1. amorphous 1:2:1 indium-gallium-zinc oxide, O atom (bonded to 1 In, 1 Ga and 1 Zn; 2.58 Å from the defect) at an O vacancy (charge 0; the missing O was bonded to 1 In and 2 Ga; nearest metals In at 1.6 Å, Ga at 1.7 Å, Ga at 2.9 Å, In at 3.1 Å and Zn at 3.4 Å): r²SCAN (remark: not checked against measurements; a learned potential made the glass; includes a lasting rearrangement of the glass; with the core hole its sign may differ) O 1s binding energy shift in the initial-state approximation, relative to the O mean in the pristine film -0.12 eV, ΔE_B(O 1s, initial state) with respect to the same site in the defect-free cell 0.16 eV
2. amorphous-phase InGaZnO₄, O atom (neighbours Ga at 1.84 Å (which has 4 O), Zn at 1.95 Å (4 O), In at 2.09 Å (5 O); 2.58 Å from the defect) at an O vacancy holding one H (charge +1; as H on metal; the missing O was bonded to 1 In, 1 Ga and 1 Zn; nearest metals Zn at 2.0 Å, Ga at 2.0 Å, In at 2.5 Å, Ga at 2.7 Å and Ga at 3.1 Å): r²SCAN (remark: not checked against measurements; a learned potential made the glass; without the cell's charged background, about 0.2 eV higher per unit of positive charge; with the core hole its sign may differ) O 1s binding energy shift in the initial-state approximation, relative to the O mean in the pristine film 0.44 eV, ΔE_B(O 1s, initial state) with respect to the same site in the defect-free cell -0.31 eV
3. amorphous In-Ga-Zn oxide (In:Ga:Zn = 3:1:1), O atom (bonded to 3 In and 1 Zn; 2.81 Å from the defect) at an O vacancy holding two H (charge 0; as two H on metals; the missing O was bonded to 2 In and 2 Zn; nearest metals Zn at 1.9 Å, In at 2.2 Å, Zn at 2.5 Å, In at 2.5 Å and Zn at 3.0 Å): r²SCAN (remark: not checked against measurements; a learned potential made the glass; with the core hole its sign may differ) O 1s binding energy shift in the initial-state approximation, relative to the O mean in the pristine film -0.29 eV, ΔE_B(O 1s, initial state) with respect to the same site in the defect-free cell -0.03 eV
4. amorphous 3:1:2 indium-gallium-zinc oxide, O atom (bonded to 1 In, 1 Ga and 2 Zn; 3.62 Å from the defect) at interstitial H (charge +1; as a hydroxyl; nearest metals Zn at 2.3 Å, Zn at 2.3 Å, Zn at 2.5 Å, In at 2.6 Å and In at 2.7 Å): r²SCAN (remark: not checked against measurements; a learned potential made the glass; without the cell's charged background, about 0.2 eV higher per unit of positive charge; with the core hole its sign may differ) O 1s binding energy shift in the initial-state approximation, relative to the O mean in the pristine film -0.11 eV, ΔE_B(O 1s, initial state) with respect to the same site in the defect-free cell 0.27 eV
5. amorphous indium-zinc oxide (1:1 In:Zn), O atom (bonded to 2 In and 1 Zn; 2.74 Å from the defect) at interstitial H (charge +1; as a hydroxyl; nearest metals Zn at 2.5 Å, Zn at 2.6 Å, Zn at 2.6 Å, Zn at 2.7 Å and Zn at 2.7 Å): r²SCAN (remark: not checked against measurements; a learned potential made the glass; the structure isn't a minimum in HSE06; includes a lasting rearrangement of the glass; without the cell's charged background, about 0.2 eV higher per unit of positive charge; with the core hole its sign may differ) O 1s binding energy shift in the initial-state approximation, relative to the O mean in the pristine film -0.57 eV, ΔE_B(O 1s, initial state) with respect to the same site in the defect-free cell 0.13 eV
6. amorphous 1:1:4 indium-gallium-zinc oxide, O atom (neighbours Zn at 1.88 Å (which has 3 O), Zn at 2.11 Å (4 O), In at 2.15 Å (6 O), In at 2.21 Å (6 O); 2.75 Å from the defect) at an O vacancy holding one H (charge +1; as H on metal; the missing O was bonded to 1 Ga and 2 Zn; nearest metals Zn at 1.9 Å, Ga at 1.9 Å, Zn at 2.3 Å, Zn at 3.5 Å and In at 3.6 Å): r²SCAN (remark: not checked against measurements; a learned potential made the glass; without the cell's charged background, about 0.2 eV higher per unit of positive charge; with the core hole its sign may differ) O 1s binding energy shift in the initial-state approximation, relative to the O mean in the pristine film 0.52 eV, ΔE_B(O 1s, initial state) with respect to the same site in the defect-free cell 0.40 eV
7. amorphous 4:1:1 indium-gallium-zinc oxide, O atom (bonded to 4 In; 3.24 Å from the defect) at interstitial H (charge +1; as a hydroxyl; nearest metals Ga at 2.5 Å, In at 2.5 Å, In at 2.5 Å, Zn at 2.7 Å and In at 3.3 Å): r²SCAN (remark: not checked against measurements; a learned potential made the glass; without the cell's charged background, about 0.2 eV higher per unit of positive charge; with the core hole its sign may differ) O 1s binding energy shift in the initial-state approximation, relative to the O mean in the pristine film -0.07 eV, ΔE_B(O 1s, initial state) with respect to the same site in the defect-free cell 0.06 eV
8. amorphous 2:1:2 indium-gallium-zinc oxide, O atom (bonded to 2 In and 1 Zn; to 2 In, 1 Ga and 1 Zn without the defect; 3.72 Å from the defect) at interstitial H (charge -1; as a hydroxyl; nearest metals In at 2.6 Å, In at 2.6 Å, Zn at 2.7 Å, Zn at 2.8 Å and Zn at 3.0 Å): r²SCAN (remark: not checked against measurements; a learned potential made the glass; it may ionize in a larger cell; metals trap two of the electrons, and in HSE06 such forms are almost never as stable as charge +1; includes a lasting rearrangement of the glass; without the cell's charged background, about 0.2 eV higher per unit of positive charge; with the core hole its sign may differ) O 1s binding energy shift in the initial-state approximation, relative to the O mean in the pristine film -0.56 eV, ΔE_B(O 1s, initial state) with respect to the same site in the defect-free cell -1.02 eV
9. amorphous indium-gallium oxide (1:1 In:Ga), O atom (bonded to 2 In and 2 Ga; 3.82 Å from the defect) at an O vacancy holding one H (charge +1; as H on metal; the missing O was bonded to 1 In and 2 Ga; nearest metals Ga at 1.8 Å, Ga at 2.2 Å, In at 2.5 Å, Ga at 2.8 Å and In at 3.6 Å): r²SCAN (remark: not checked against measurements; a learned potential made the glass; without the cell's charged background, about 0.2 eV higher per unit of positive charge; with the core hole its sign may differ) O 1s binding energy shift in the initial-state approximation, relative to the O mean in the pristine film 0.82 eV, ΔE_B(O 1s, initial state) with respect to the same site in the defect-free cell -0.15 eV
10. amorphous 2:2:1 indium-gallium-zinc oxide, O atom (neighbours Ga at 1.84 Å (which has 4 O), Ga at 1.90 Å (5 O), In at 2.34 Å (6 O)), pristine structure from quench run 1: r²SCAN (remark: not checked against measurements; a learned potential made the glass) O 1s binding energy shift in the initial-state approximation, relative to the O mean in the pristine film 0.35 eV
11. amorphous In-Zn oxide (In:Zn = 1:3), O atom (bonded to 1 In and 3 Zn; 3.31 Å from the defect) at an O vacancy holding two H (charge +2; as one H on metal and a hydroxyl; the missing O was bonded to 3 In and 1 Zn; nearest metals Zn at 2.1 Å, In at 2.1 Å, In at 2.2 Å, In at 2.7 Å and Zn at 2.8 Å): r²SCAN (remark: not checked against measurements; a learned potential made the glass; without the cell's charged background, about 0.2 eV higher per unit of positive charge; with the core hole its sign may differ) O 1s binding energy shift in the initial-state approximation, relative to the O mean in the pristine film 0.38 eV, ΔE_B(O 1s, initial state) with respect to the same site in the defect-free cell 0.31 eV
12. amorphous indium-gallium oxide (1:2 In:Ga), O atom (bonded to 3 Ga; 2.55 Å from the defect) at an O vacancy holding two H (charge 0; as two H on metals; the missing O was bonded to 1 In and 2 Ga; nearest metals Ga at 1.9 Å, In at 2.4 Å, In at 3.1 Å, Ga at 3.3 Å and Ga at 3.4 Å): r²SCAN (remark: not checked against measurements; a learned potential made the glass; includes a lasting rearrangement of the glass; with the core hole its sign may differ) O 1s binding energy shift in the initial-state approximation, relative to the O mean in the pristine film 0.49 eV, ΔE_B(O 1s, initial state) with respect to the same site in the defect-free cell -0.14 eV
13. amorphous 1:1:2 indium-gallium-zinc oxide, O atom (bonded to 1 In, 1 Ga and 2 Zn; 3.61 Å from the defect) at interstitial H (charge -1; as a hydroxyl; nearest metals Zn at 2.6 Å, Zn at 2.6 Å, Ga at 2.6 Å, Ga at 2.6 Å and In at 2.9 Å): r²SCAN (remark: not checked against measurements; a learned potential made the glass; metals trap two of the electrons, and in HSE06 such forms are almost never as stable as charge +1; includes a lasting rearrangement of the glass; without the cell's charged background, about 0.2 eV higher per unit of positive charge; with the core hole its sign may differ) O 1s binding energy shift in the initial-state approximation, relative to the O mean in the pristine film -0.02 eV, ΔE_B(O 1s, initial state) with respect to the same site in the defect-free cell -0.15 eV
14. amorphous 5:1:6 indium-gallium-zinc oxide, O atom (bonded to 3 In and 1 Zn; 3.32 Å from the defect) at an O vacancy (charge +2; the missing O was bonded to 2 In and 1 Zn; nearest metals Zn at 2.1 Å, In at 2.4 Å, In at 2.4 Å, Zn at 3.0 Å and In at 3.3 Å): r²SCAN (remark: not checked against measurements; a learned potential made the glass; includes a lasting rearrangement of the glass; without the cell's charged background, about 0.2 eV higher per unit of positive charge; with the core hole its sign may differ) O 1s binding energy shift in the initial-state approximation, relative to the O mean in the pristine film 0.09 eV, ΔE_B(O 1s, initial state) with respect to the same site in the defect-free cell -0.06 eV
15. amorphous 2:1:1 indium-gallium-zinc oxide, O atom (bonded to 4 In; 2.90 Å from the defect) at an O vacancy holding one H (charge +1; as H on metal; the missing O was bonded to 2 In and 2 Zn; nearest metals Zn at 2.0 Å, In at 2.2 Å, In at 2.2 Å, Zn at 2.5 Å and Zn at 3.5 Å): r²SCAN (remark: not checked against measurements; a learned potential made the glass; without the cell's charged background, about 0.2 eV higher per unit of positive charge; with the core hole its sign may differ) O 1s binding energy shift in the initial-state approximation, relative to the O mean in the pristine film 0.18 eV, ΔE_B(O 1s, initial state) with respect to the same site in the defect-free cell 0.20 eV
16. amorphous In-Ga oxide (In:Ga = 3:1), O atom (bonded to 3 In and 1 Ga; 3.24 Å from the defect) at interstitial H (charge -1; as a hydroxyl; nearest metals In at 2.7 Å, In at 2.7 Å, In at 2.7 Å, In at 2.8 Å and In at 2.9 Å): r²SCAN (remark: not checked against measurements; a learned potential made the glass; it may ionize in a larger cell; metals trap two of the electrons, and in HSE06 such forms are almost never as stable as charge +1; without the cell's charged background, about 0.2 eV higher per unit of positive charge; with the core hole its sign may differ) O 1s binding energy shift in the initial-state approximation, relative to the O mean in the pristine film 0.27 eV, ΔE_B(O 1s, initial state) with respect to the same site in the defect-free cell 0.12 eV